{"compound": "Si (silicon)", "system": "defect pair of interstitial F and a substitutional C atom (Fᵢ–C_Si), +1 charge state, slightly distorted from Cs to C1 symmetry", "method": "RPBE at r2SCAN's lattice", "mean distance from F to 2 Si neighbours (for the defect's F, 64-site cell, one k-point) [Å]": 1.789, "mean distance from C to 2 Si neighbours (for the defect's C, 64-site cell, one k-point) [Å]": 1.974}
{"compound": "alpha-quartz silica", "space_group": "No. 154", "system": "O-site F (F_O), C1 geometry, q = +1", "method": "RPBE at r2SCAN's lattice", "mean distance from F to 2 Si neighbours (for the defect's F) [Å]": 1.782}